Computed values

thorium copper germanide (ThCu$_{2}$Ge$_{2}$) (No. 139), (100) slab, 6.2 Å film by DFT-PBEsol (remark: doubtful) → D(E) averaged from about 0.2 eV below to about 0.2 eV above E$_{F}$ 0.643 states/eV per atom
monoclinic ordered CdSe0.1S0.1Te0.8 (Cm, monoclinic) by DFT-PBE → ΔH$_{f}$ -0.48 eV atom⁻¹
ordered Sc$_{0.8}$In$_{0.2}$N (No. 166) by MACE-MPA-0 (machine-learned potential) → elastic stiffness constant C$_{44}$ 110.0 GPa
SeTeW (No. 164), neutral Se antisite on the W site, 24-atom cell, from the pure elements by DFT (LDA) (remark: doubtful: it includes the strain energy of another functional's geometry) → formation energy 3.24 eV
intermetallic CaPd$_{5}$ (No. 191) by DFT-PBEsol → D(E) averaged from about 0.4 eV below to about 0.4 eV above E$_{F}$ 0.814 states/eV per atom
rhombohedral SbI3 (R-3), Pb substituting for Sb, 1 in 8 by r²SCAN+D3(BJ) → lattice parameter a 7.447 Å, cell parameter along the c axis 20.82 Å, average bond length at the dopant site (6 nearest neighbors) 3.183 Å, change in average atomic volume 0.013 %
chromium, thin film exposing the (111) face, about 7 Å thick, with Mn for the outermost Cr by DFT-PBEsol (remark: doubtful) → workfunction 4.17 eV
ordered Sn$_{0.5}$Si$_{0.5}$O$_{2}$ (No. 82), Bi substituting for Si, 1 in 5 by DFT-PBEsol → net μ$_{spin}$ per cell 1 μB, highest spin magnetic moment among all atomic sites 0.163 μB